Simulation summary

According to PBEsol, SrCa4CdTe6 [C2/m] has a frequency of the lowest Γ-point optical mode (negative values denote imaginary frequencies) of 42.53 cm^-1, an orientationally averaged electronic relative permittivity εr,∞ of 7.676 and a long-wavelength index of refraction (isotropic average) of 2.771.
According to HISS, Ca2PdCuP2 [P-6m2] has a frequency of the lowest Γ-point optical mode (negative values denote imaginary frequencies) of 85.58 cm^-1.
At the r2SCAN level, Na2SrPbBr6 [No. 146] (on the lattice of Na2SrPbCl6) shows a frequency of the lowest Γ-point optical mode (negative values denote imaginary frequencies) of 41.88 cm^-1, an orientationally averaged electronic relative permittivity εr,∞ of 3.549, a long-wavelength index of refraction (isotropic average) of 1.884 and a birefringence (ne − no) of -0.033.
According to PBEsol, Pb5SnS5Se [No. 156] (+3.6% biaxial strain in the (0001) plane) has a frequency of the lowest Γ-point optical mode (negative values denote imaginary frequencies) of -40.11 cm^-1.
At the AM05 level, L1₂-ordered Pt3Ag shows a frequency of the lowest Γ-point optical mode (negative values denote imaginary frequencies) of 127.4 cm^-1.
At the EAM (force field) level, Mo3CuAl2 [P2/m] shows a frequency of the lowest Γ-point optical mode (negative values denote imaginary frequencies) of -27.67 cm^-1.
According to PET-OMat-S (machine-learned potential), ordered Cd0.4Hg0.6S0.6Se0.4 [No. 44] (+2.4% biaxial strain in the (001) plane) has a frequency of the lowest Γ-point optical mode (negative values denote imaginary frequencies) of 23.98 cm^-1.
At the LDA level, Pb3Hg2SeTe4 [No. 166] shows a frequency of the lowest Γ-point optical mode (negative values denote imaginary frequencies) of -28.20 cm^-1.
At the PBEsol level, epsilon-FeSi [No. 198] (+1% biaxial strain in the (001) plane) shows a frequency of the lowest Γ-point optical mode (negative values denote imaginary frequencies) of 206.5 cm^-1, an average κL at 300 K of 20.97 W m⁻¹ K⁻¹ and an average κL at 300 K (isotopically pure) of 21.41 W m⁻¹ K⁻¹. Experimentally, unstrained FeSi (P213) has a thermal conductivity of 10.13 W/(m K) (293 K).
According to r2SCAN, ordered Al0.125In0.75Ga0.125N [No. 156] has a frequency of the lowest Γ-point optical mode (negative values denote imaginary frequencies) of 40.31 cm^-1, an average κL at 300 K of 44.85 W m⁻¹ K⁻¹, a lattice thermal conductivity κ⊥ (normal to c) at 300 K of 53.37 W m⁻¹ K⁻¹, a phonon thermal conductivity along the c-axis at 300 K of 27.81 W m⁻¹ K⁻¹ and an average κL at 300 K (isotopically pure) of 45.36 W m⁻¹ K⁻¹.
According to HSE06, ordered LiBeP0.5Sb0.5 [No. 99] has a frequency of the lowest Γ-point optical mode (negative values denote imaginary frequencies) of 107.5 cm^-1.
According to LDA, SnPbSi6 [No. 111] has a frequency of the lowest Γ-point optical mode (negative values denote imaginary frequencies) of 54.55 cm^-1.
At the r2SCAN level, NbMoCN [R3m] (at 5 GPa) shows a frequency of the lowest Γ-point optical mode (negative values denote imaginary frequencies) of 167.1 cm^-1.
According to PET-OMat-S (machine-learned potential), NaAgHgGeSSe3 [No. 1] (+1% biaxial strain in the (010) plane) has a frequency of the lowest Γ-point optical mode (negative values denote imaginary frequencies) of 23.04 cm^-1.
According to HSE06, CaAuCu [No. 44] has a frequency of the lowest Γ-point optical mode (negative values denote imaginary frequencies) of 58.95 cm^-1.
According to PET-OMat-S (machine-learned potential), La4Pd3PtBi4 [No. 215] has a frequency of the lowest Γ-point optical mode (negative values denote imaginary frequencies) of 59.60 cm^-1.